{"compound": "LaCd₂", "space_group": "P6/mmm", "method": "LDA+SOC", "density of states within about 0.4 eV of the Fermi level [states/eV per atom]": 0.791}
{"compound": "SrAl₂B₂O₇", "space_group": "R32", "method": "N12", "formation energy [eV/atom]": -2.90}
{"compound": "CsZnInBr₂Cl₄", "space_group": "C2", "method": "hybrid DFT (HSE06)", "density [g/cm³]": 3.341, "mean distance to the nearest neighbour [Å]": 2.628, "lattice constant a [Å]": 6.764, "lattice constant b [Å]": 11.32, "lattice constant c [Å]": 8.004, "β of the conventional cell [°]": 94.15}
{"compound": "ordered BiSeI₀.₅Br₀.₅", "space_group": "Pm", "method": "rVV10", "volume [Å³/atom]": 34.3}
{"compound": "Au₉CdIn₂", "space_group": "P3̄m1", "method": "DFT (LDA)", "density of states within about 0.4 eV of the Fermi level [states/eV per atom]": 0.323}
{"compound": "vulcanite CuTe", "space_group": "Pmmn", "method": "DFT (LDA)", "mean Fermi velocity [10⁵ m/s]": 7.730}
{"compound": "ordered Zr₀.₅Hf₀.₅N", "space_group": "Pmmn", "method": "PET-MAD-S 1.6 (machine-learned potential)", "remark": "without LO-TO splitting", "highest zone-center phonon [cm-1]": 510}
{"compound": "Zn₂CdTe₃", "space_group": "Cmc2₁", "method": "PET-MAD-S 1.6+D3(BJ) (machine-learned potential)", "volume [Å³/atom]": 30.0}